Calculated properties

Calculations on rhombohedral Li5PCl2 (#166) with r2SCAN meta-GGA yield a bulk modulus of 25 GPa.
With DFT (PBE), we obtain for Y4B7C9 (Pm) a theoretical band gap of 0.00 eV.
Calculations on CsHfF5 (Cmm2) with PBE0 yield a net moment of 0.00 μB/atom.
With PBEsol+DMFT at 600 K, we obtain for tapiolite-(Mn) (manganese(II) tantalate) (double counting: following, kelvin: 600) a magnetic ions' share of the states at the poorer edge of the gap by DMFT, taken as 0 if there is no gap or a wide band sets it of 0.0 %.
Calculations on monoclinic SmCl2F (#15) with r2SCAN meta-GGA yield a volume of 21.9 Å³/atom.
With HSEsol, we obtain for tetragonal NaLi2GaP2 (#122) a volume of 17.8 Å³/atom.
Calculations on SbIBr2Cl8 (P-1) with HSE06 hybrid DFT yield a theoretical least direct gap of 2.63 eV.
With r2SCAN meta-GGA, we obtain for hexagonal Ti2V3P3 (#193) an energy of formation of -0.93 eV/atom.
With HSE06 hybrid DFT, we obtain for orthorhombic TlI7 (#32) a theoretical least direct gap of 1.37 eV.
Calculations on rhombohedral Fr2CsTe2 (#166) with r2SCAN+rVV10 yield a theoretical band gap of 1.40 eV.
Calculations on triclinic B32O27S14 (#1) with r2SCAN+rVV10 yield a shear modulus of 38 GPa and a Young's modulus of 93 GPa.
With r2SCAN meta-GGA, we obtain for tetragonal Re2NiP (#82) an energy of formation of -0.15 eV/atom.
Calculations on tetragonal Li18Ge4O17 (#82) with HSE06 hybrid DFT yield a theoretical least direct gap of 6.05 eV.
With r2SCAN meta-GGA, we obtain for Rb5IO6 (Cm) an energy to give off O2 of 2.76 eV per molecule and a mass that the first step gives off as O2 of 9.8 %.
With HSE06 hybrid DFT, we obtain for monoclinic LiSc2SbO6 (#14) a theoretical band gap of 5.57 eV.
With r2SCAN+rVV10, we obtain for rhombohedral Zr3N2Se2Br2 (#166) a theoretical band gap of 0.47 eV.